DFT results

formula; case; theory; remark; reaction energy Er for occupying the vacant O site from ½Cl2 (charge state going from 0 to +1, electron chemical potential at the CBM, negative if downhill) [eV]; reaction energy Er for occupying the vacant O site from ½Cl2 (charge state going from +2 to +1, electron chemical potential at the CBM, negative if downhill) [eV]
substitutional Cl at the O site in amorphous InGaZnO4; at an O site originally bonded to Zn at 1.91 Å, In at 2.16 Å, In at 2.16 Å, In at 2.29 Å; HSE06; "a learned potential made the glass; not checked against measurements; one site in one model"; -0.96; -1.90